When the Mg-vacancy pair (Mg(B)–V(N)) in hexagonal BN (at the measured lattice, charge 0, atom: N with 2 B at 1.37 to 1.40 Å and 1 Mg at 1.90 Å, 1.9 Å from the defect) is calculated with HSE06 ΔSCF on r2SCAN geometries (remark: such values missed their lab check), the N 1s core-level shift relative to the perfect crystal is -2.42 eV.